At the PBEsol level, a ferroelectric orthorhombic ZrO2(100) slab (5.3 Å thick layer) shows a nearest-neighbor distance averaged over all atoms of 2.004 Å, a slab thickness d between the centres of the outermost atoms of 4.500 Å and a shortest nearest-neighbor distance of 2.000 Å.

At the LDA level, a tetragonal Fe2CoNi(110) slab (P4/mmm) (6.0 Å thick layer) shows a nearest-neighbor distance averaged over all atoms of 2.354 Å, a slab thickness d between the centres of the outermost atoms of 4.082 Å and a shortest nearest-neighbor distance of 2.305 Å.

At the r²SCAN level, an orthorhombic MgZn2Te3(100) slab (Imm2) (8.7 Å thick layer) shows a nearest-neighbor distance averaged over all atoms of 2.629 Å, a slab thickness d between the centres of the outermost atoms of 7.138 Å and a shortest nearest-neighbor distance of 2.585 Å.

At the PBEsol level, the (11-20) surface of CrSe (P63/mmc) (7.4 Å film) (remark: not the ground state) shows a nearest-neighbor distance averaged over all atoms of 2.487 Å, a slab thickness d between the centres of the outermost atoms of 5.781 Å and a shortest nearest-neighbor distance of 2.461 Å.

At the LDA level, a rhombohedral NaFeO2(11-20) slab (R-3m) (7.1 Å thick layer) (remark: doubtful) shows a nearest-neighbor distance averaged over all atoms of 1.956 Å and a shortest nearest-neighbor distance of 1.821 Å.

At the PBE level, an orthorhombic TaW(100) slab (Cmmm) (6.5 Å thick layer) shows a nearest-neighbor distance averaged over all atoms of 2.664 Å, a slab thickness d between the centres of the outermost atoms of 4.726 Å and a shortest nearest-neighbor distance of 2.649 Å.

At the PBEsol level, a tetragonal Cu2TlSe2(101) slab (I4/mmm) (11.0 Å thick layer) shows a nearest-neighbor distance averaged over all atoms of 2.542 Å, a slab thickness d between the centres of the outermost atoms of 10.32 Å and a shortest nearest-neighbor distance of 2.307 Å.

At the PBE level, a tetragonal BaHfZn2(110) slab (P4/mmm) (9.9 Å thick layer) shows a nearest-neighbor distance averaged over all atoms of 2.937 Å, a slab thickness d between the centres of the outermost atoms of 9.168 Å and a shortest nearest-neighbor distance of 2.718 Å.

At the PBEsol level, an orthorhombic PdAuSn8(010) slab (C222) (5.8 Å thick layer) shows a nearest-neighbor distance averaged over all atoms of 2.757 Å, a slab thickness d between the centres of the outermost atoms of 2.742 Å and a shortest nearest-neighbor distance of 2.748 Å.

According to PBEsol, a monoclinic CsSbO2(001) slab (C2/c) (9.4 Å thick layer) has a nearest-neighbor distance averaged over all atoms of 2.204 Å, a slab thickness d between the centres of the outermost atoms of 7.609 Å and a shortest nearest-neighbor distance of 1.899 Å.

At the PBEsol level, a tetragonal NaFeAs(100) slab (P4/nmm) (5.8 Å thick layer) (remark: doubtful) shows a nearest-neighbor distance averaged over all atoms of 2.495 Å, a slab thickness d between the centres of the outermost atoms of 4.832 Å and a shortest nearest-neighbor distance of 2.250 Å.

At the PBEsol level, the (100) surface of rutile VO2 (P42/mnm) (6.8 Å film) shows a nearest-neighbor distance averaged over all atoms of 1.822 Å, a slab thickness d between the centres of the outermost atoms of 6.469 Å and a shortest nearest-neighbor distance of 1.770 Å.

According to PBEsol, an orthorhombic Hg2Zn3S4Se(010) slab (Imm2) (7.9 Å thick layer) has a nearest-neighbor distance averaged over all atoms of 2.338 Å, a slab thickness d between the centres of the outermost atoms of 6.598 Å and a shortest nearest-neighbor distance of 2.266 Å.

According to PBE, a 4H-ZnS(10-10) slab (13.3 Å thick layer) has a nearest-neighbor distance averaged over all atoms of 2.296 Å, a slab thickness d between the centres of the outermost atoms of 12.66 Å and a shortest nearest-neighbor distance of 2.185 Å.

According to PBE, the (010) surface plane of strontianite (SrCO3) (Pnma) (10.3 Å thick layer) has a nearest-neighbor distance averaged over all atoms of 1.536 Å, a slab thickness d between the centres of the outermost atoms of 9.775 Å and a shortest nearest-neighbor distance of 1.262 Å.

According to PBE, a hexagonal Na3Cl2Br(11-20) slab (P-6m2) (4.0 Å thick layer) has a nearest-neighbor distance averaged over all atoms of 2.670 Å, a slab thickness d between the centres of the outermost atoms of 2.680 Å and a shortest nearest-neighbor distance of 2.628 Å.